We ran r²SCAN+rVV10 on monoclinic (P21/c) HfO2 with Y on 3.12% of the cation sites and V on 3.12% of the cation sites (stress-free, one quasi-random Hf30YVO64 cell) (remark: not checked against measurements) and found that its Hill average of the bulk modulus, KH is 169 GPa and its polycrystalline shear modulus in the Hill approximation is 94 GPa.
We ran HSE on the polar Pca2₁ phase of Hf0.5Zr0.5O2 with 3.12 cat.% Ba and 6.25 cat.% Ta (fully relaxed, single Zr15Hf14Ta2BaO64 SQS) (remark: not checked against measurements) and found that its Hill average of the bulk modulus, KH is 197 GPa and its polycrystalline shear modulus in the Hill approximation is 105 GPa.